Simulation summary

We ran HSE on Fe on the Hf site in hafnium-silicon-oxygen glass (16.7 at.% Hf, 16.7 at.% Si and 66.7 at.% O) (mean over sites) (remark: this method failed its lab check; a learned potential made the glass) and found that its effective Hubbard correlation energy U of the defect in the -1 charge state is 2.37 eV and its effective Hubbard correlation energy U of the defect in the -2 charge state is 2.13 eV.

When Ga on the Zr site in zirconium-oxygen glass (33.3 at.% Zr and 66.7 at.% O) (mean over sites) is calculated with HSE (remark: this method failed its lab check; a learned potential made the glass), the effective Hubbard correlation energy U of the defect in the -2 charge state is -1.02 eV.

When Sn on the Hf site in hafnium-oxygen glass (33.3 at.% Hf and 66.7 at.% O) (mean over sites) is calculated with HSE (remark: this method failed its lab check; a learned potential made the glass), the effective Hubbard correlation energy U of the defect in the -1 charge state is -1.33 eV.

When F on the O site in tantalum-oxygen glass (28.6 at.% Ta and 71.4 at.% O) (mean over sites) is calculated with HSE (remark: this method failed its lab check; a learned potential made the glass; only 1 of 6 sites gave a value), the effective Hubbard correlation energy U of the defect in the 0 charge state is -0.04 eV.

When V on La's site in amorphous La2O3 (mean over sites) is calculated with HSE (remark: this method failed its lab check; a learned potential made the glass), the effective Hubbard correlation energy U of the defect in the +1 charge state is 0.72 eV and the effective Hubbard correlation energy U of the defect in the 0 charge state is 0.82 eV.

When As on N's site in amorphous Si3N4 (mean over sites) is calculated with HSE (remark: this method failed its lab check in oxides; a learned potential made the glass; only 2 of 6 sites gave a value), the effective Hubbard correlation energy U of the defect in the 0 charge state is 2.83 eV.

When Pt on the Si site in silicon-nitrogen-oxygen glass (40 at.% Si, 40 at.% N and 20 at.% O) (mean over sites) is calculated with HSE (remark: this method failed its lab check in oxides; a learned potential made the glass), the effective Hubbard correlation energy U of the defect in the -1 charge state is 0.88 eV.

We ran HSE on Ta on the Ga site in gallium-oxygen glass (40 at.% Ga and 60 at.% O) (mean over sites) (remark: this method failed its lab check; a learned potential made the glass; only 1 of 6 sites gave a value) and found that its effective Hubbard correlation energy U of the defect in the 0 charge state is 1.31 eV.